Calculated properties

Al2TeSe4 (I4/m, no. 87), -1% equibiaxial strain in (001)
functional: HSE06
theoretical direct gap Eg,dir: 2.639 eV

Cs2HfI6 (Fm-3m)
functional: DD-r2SCANH
theoretical direct gap Eg,dir: 4.137 eV

Sr2AgMg (Amm2, no. 38)
functional: PET-OMAD-S (machine-learned potential)
remark: without LO-TO splitting
ω_max(Γ): 206 cm⁻¹

Rh2CuSn (P4/mmm, no. 123)
functional: r²SCAN
remark: doubtful: two programs disagree under PBEsol
volumetric mass density: 11.00 g/cm^3

La2NiZn (Amm2), at 3 GPa
functional: r²SCAN
mean density of states in a window of roughly ±0.2 eV centred on EF: 0.916 states/eV per atom
mean Fermi velocity ⟨vF⟩: 2.585 10⁵ m/s

TiPtS2Se2 (P-3m1, no. 164), 4.5 GPa
functional: LDA
theoretical energy gap: 0.0 eV

AlSiO3 (P-31m)
functional: HISS
theoretical energy gap: 7.6 eV

NbTi2MoB4 (Amm2, no. 38)
functional: r²SCAN
heat of formation: -0.9 eV/atom

Cu3NCl2I (Pm)
functional: PBEsol
volume per atom: 20 Å3/atom

ScIr2RhB2 (Cmmm, no. 65)
functional: MS0
mean density of states in a window of roughly ±0.2 eV centred on EF: 0.326 states/eV per atom

Zr2MoPd (Fm-3m)
functional: OFR2
heat of formation: -0.4 eV/atom

Ca4Pt (P2/m, no. 10)
functional: r²SCAN
remark: without LO-TO splitting
ω_max(Γ): 212 cm⁻¹

Al5P2As2Bi (R3m), -1% biaxial strain in the (0001) plane
functional: PBEsol
mean density of states in a window of roughly ±0.2 eV centred on EF: 0.098 states/eV per atom
elastic strain energy: 2.046 meV per atom
mean in-plane normal stress in the tension-positive convention: -1.352 GPa

BaIr2B2 (Fddd)
functional: rMS-RPBEl
mean density of states in a window of roughly ±0.2 eV centred on EF: 0.219 states/eV per atom

NaCl-type strontia, -2.4% equibiaxial strain in (110)
functional: r²SCAN
elastic strain energy: 12.86 meV per atom
mean in-plane normal stress in the tension-positive convention: -4.934 GPa

MgCd4Se5 (R3m, no. 160)
functional: HSE06
softest optical mode frequency at q = 0 (negative if unstable): 26.00 cm⁻¹

BaSrSc2S6 (Cm, no. 8)
functional: r²SCAN
reciprocal of the direction-averaged inverse hole effective mass: 1.159 mₑ

CaMg2Se3 (Immm, no. 71)
functional: PBEsol
heat of formation: -1.5 eV/atom

MgLaPt2Al2 (P-3m1, no. 164)
functional: HSE06
volume per atom: 20 Å3/atom

TiSn2O6 (P-31m, no. 162)
functional: SevenNet-l3i5 (machine-learned potential)
remark: without LO-TO splitting
ω_max(Γ): 664 cm⁻¹

Y2PdPtAu2Ag2 (C222, no. 21)
functional: WC
mean density of states in a window of roughly ±0.4 eV centred on EF: 0.385 states/eV per atom

SrAuSi (Pmma, no. 51)
functional: optPBE-vdW
remark: doubtful
mean density of states in a window of roughly ±0.2 eV centred on EF: 0.339 states/eV per atom

Bi4SOSe2Cl4 (Cm, no. 8)
functional: optB88-vdW
remark: doubtful: it includes the strain energy of another functional's geometry
heat of formation: -0.9 eV/atom

VMo (Fd-3m, no. 227)
functional: HSE03
compression modulus: 248 GPa